DFT results

RPBE//rev-vdW-DF2 gives Ti(cyclo[CCHCHCHCH]) adsorbed on Si-terminated TiSi(210) (axes b < c < a) (remark: the same calculation in rev-vdW-DF2 missed its lab check) a formation energy (reference species: Ti(s), CH₄(g), H₂(g)) of 6.20 eV.

HSE06 predicts that Cl interstitial in 10:1:1 (In:Ga:Zn) amorphous In-Ga-Zn oxide (at a site where it rests at charge -1 as a chloride ion, with Cl bonded to Ga at 2.30 Å, In at 2.79 Å, In at 2.90 Å, In at 2.93 Å, Fermi level at the conduction band minimum, against ½Cl2) (remark: a learned potential made the glass; not checked against measurements; one site in one model; includes a lasting rearrangement of the glass) has a formation energy at charge -1 of -0.36 eV.

rev-vdW-DF2 predicts that Mo(111) with adsorbed CH₂C(O)CHC(C)O (remark: this method missed its lab check) has a formation energy E_f with respect to gaseous CH₄, H₂O and H₂ of 3.02 eV.

RPBE//rev-vdW-DF2 predicts that SiN(C(CH3)(NCH3))(CH3) adsorbed on Si-terminated MnP-type RhSi(011) (axes b < a < c) (remark: the same calculation in rev-vdW-DF2 missed its lab check) has an E_form using CH₄, NH₃, SiH₄ and H₂ gases as references of 3.85 eV.